LaMoO4Cl [C2/m]
functional: r²SCAN
atomic volume: 20 Å3/atom

C5H8BrIN2OS [P-1]
functional: r2SCAN+rVV10
band gap pressure coefficient: -46.1 meV/GPa
computed hydrostatic deformation potential of the gap (dE_g/dlnV): 0.52 eV
computed volume deformation potential of the minimum direct band gap: 0.52 eV
bulk modulus (K): 11.4 GPa

RbPaF6 [Cmme]
functional: r2SCAN+rVV10
m*_DOS,h: 7.9 m_0
Nv at room temperature: 5.6e+20 cm^-3
energy offset between the first and second valence bands: 0.00 eV

Ti₄Ta₂C₃S₃ [No. 15]
functional: r²SCAN
electric field gradient Vzz at Ta: 6.64 ×10²¹ V/m²
η of the EFG at Ta: 0.09
magnitude of e²qQ/h at the Ta site: 509 MHz
highest nuclear quadrupole resonance frequency of tantalum: 109 MHz